Simulation summary

## AlGaCu2Se4 (space group Aem2), +3.6% (001) biaxial strain, out-of-plane dimension fixed
r2SCAN results
nearest-neighbor distance averaged over all atoms: 2.430 Å
shortest Ga nearest-neighbour distance: 2.442 Å
distance from Ga to its farthest first-shell neighbor: 2.557 Å

## cubic FeSrO3, spiral order, spins rotating in 120° steps
PBEsol results
nearest-neighbor distance averaged over all atoms: 2.055 Å

## zinc-blende ZnSe, sheared by +2.4% between the [110] and [001] axes
HSE06 results
nearest-neighbor distance averaged over all atoms: 2.459 Å
shortest Zn nearest-neighbour distance: 2.459 Å
distance from Zn to its farthest first-shell neighbor: 2.477 Å

## monoclinic BaBiO3 (space group C2/m), +3% biaxial strain in the (001) plane, other dimensions held
r2SCAN results
nearest-neighbor distance averaged over all atoms: 2.299 Å
shortest Ba nearest-neighbour distance: 2.739 Å
distance from Ba to its farthest first-shell neighbor: 2.902 Å

## Au2Ga2C3 (space group R3m), on the lattice of Au2Al2C3
r2SCAN results
nearest-neighbor distance averaged over all atoms: 1.997 Å
avg. 1NN shell distance (Ga site): 2.084 Å

## CoNi4Si10 (space group C2/m), -3% uniaxial strain along [001], other dimensions held
r2SCAN results
nearest-neighbor distance averaged over all atoms: 2.267 Å
shortest Ni nearest-neighbour distance: 2.263 Å
distance from Ni to its farthest first-shell neighbor: 2.326 Å

## Co5Cr (space group Cmmm), fixed CrRh5 cell
PBEsol results
nearest-neighbor distance averaged over all atoms: 2.572 Å
average nearest-neighbor distance at the 12-coordinate Co site: 2.652 Å

## ZnBr3 (space group C2), fixed CdBr3 cell
PBEsol results
nearest-neighbor distance averaged over all atoms: 2.433 Å
average nearest-neighbor distance at the 4-coordinate Zn site: 2.420 Å

## Cd7SnSe4Te4 (space group Pm), fixed SnGe7Se4Te4 cell
r²SCAN+rVV10 results
nearest-neighbor distance averaged over all atoms: 2.795 Å
average nearest-neighbor distance at the 3-coordinate Cd site: 2.856 Å

## In5Pt2Ti4 (space group P2/m), fixed Hf4Pt2In5 cell
r2SCAN results
nearest-neighbor distance averaged over all atoms: 2.783 Å
average nearest-neighbor distance at the 12-coordinate Ti site: 3.082 Å

## BiSc2LiO6 (space group R3), -2.25% (0001) biaxial strain, out-of-plane dimension fixed
HSE06 results
nearest-neighbor distance averaged over all atoms: 2.027 Å
shortest Li nearest-neighbour distance: 2.030 Å
distance from Li to its farthest first-shell neighbor: 2.030 Å

## BeHgGe2N4 (space group C222)
r2SCAN results
remark: doubtful
nearest-neighbor distance averaged over all atoms: 1.776 Å
average nearest-neighbor distance at the 2-coordinate Ge site: 1.698 Å